| formula | symmetry | system | method | remark | result |
|---|---|---|---|---|---|
| disilicon dinitride oxide (Si2ON2) | Cmc21 | He interstitial defect | PBEsol | - | binding energy of one added He atom -0.31 eV; volume that one added He atom takes up 3.3 Å³; change of the cell's net moment with one He atom added 0.00 μB |
| Sr2Pd5Pt2CuSi8 | C2 | - | r2SCAN | - | volume 17.8 Å³/atom |
| BeSi2CN2 | Cmc21 | V on Be's site | r2SCAN, against HSE06's band edges | - | defect's donor level, below the conduction-band bottom 1.61 eV; defect's acceptor level, above the valence-band top 3.66 eV; depth of V's deepest level 1.61 eV |
| BiSbP6 | P213 | - | HSE06 | - | theoretical band gap 2.24 eV |
| Hf3ReOs2N | Fd-3m | - | r2SCAN | - | volume 15.7 Å³/atom |
| Ca3Sn2Te4 | R-3m | - | HSE06 | - | theoretical band gap 0.26 eV |
| MnMoN2 | Pbcm | - | r2SCAN | - | largest atomic moment 3.82 μB; magnetisation 0.00 T; lead of parallel spins over the best other order -305 meV per magnetic atom |
| BiScS3 | Pnma | - | HSE06+D3 | - | volume 22.1 Å³/atom |
| ScSeBr | Pmmn | - | r2SCAN+rVV10 | - | density 4.23 g/cm³; energy above competing phases 2 meV/atom; cohesive energy 4.76 eV/atom |
| (0001) Li3Ga2N3 surface | P3m1 | - | r2SCAN | may be polar | surface energy 0.81 J/m2 |
| SnGe3(SeO3)8 | P-1 | (011) surface | r2SCAN+rVV10 | - | surface energy 0.57 J/m2 |
| (001) Co4Sc3Cr2V3O16 surface | P21 | - | r2SCAN | - | ionization energy 3.86 eV |